First-principles data

HSE06 on r2SCAN geometries gives an extra Y atom in amorphous HfO2 (charge +3, mean over cells) (remark: not checked against measurements; a learned potential made the glass; a lower path may be missing; the glass settles at the lowest site, which raises the barrier) a migration barrier over 10 Å from the lowest-energy site of 5.04 eV.